## UAsS [P4/nmm]
PBEsol, harmonic results
softest optical mode frequency at q = 0 in GGA-PBEsol (negative if unstable): 74 1/cm
highest Γ-point phonon frequency without LO-TO splitting (PBEsol): 295 1/cm
PBEsol-calculated frequency of the lowest-lying cell-doubling phonon (negative for an unstable mode): 49 1/cm
largest imaginary phonon frequency from PBEsol (shown as negative, 0 if none): 0 1/cm
upper edge of the PBEsol phonon spectrum: 303 1/cm
PBEsol mean phonon frequency ⟨ω⟩: 179 1/cm

## CsKNaSb [F-43m], element: Na
PBEsol, harmonic results
softest optical mode frequency at q = 0 in GGA-PBEsol (negative if unstable): 59 1/cm
highest Γ-point phonon frequency without LO-TO splitting (PBEsol): 121 1/cm
PBEsol-calculated frequency of the lowest-lying cell-doubling phonon (negative for an unstable mode): 27 1/cm
largest imaginary phonon frequency from PBEsol (shown as negative, 0 if none): 0 1/cm
upper edge of the PBEsol phonon spectrum: 144 1/cm
PBEsol mean phonon frequency ⟨ω⟩: 83 1/cm

## BaSnS2 [P21/c]
PBEsol, harmonic results
softest optical mode frequency at q = 0 in GGA-PBEsol (negative if unstable): 23 1/cm
highest Γ-point phonon frequency without LO-TO splitting (PBEsol): 276 1/cm
PBEsol-calculated frequency of the lowest-lying cell-doubling phonon (negative for an unstable mode): 16 1/cm
largest imaginary phonon frequency from PBEsol (shown as negative, 0 if none): 0 1/cm
upper edge of the PBEsol phonon spectrum: 292 1/cm
PBEsol mean phonon frequency ⟨ω⟩: 144 1/cm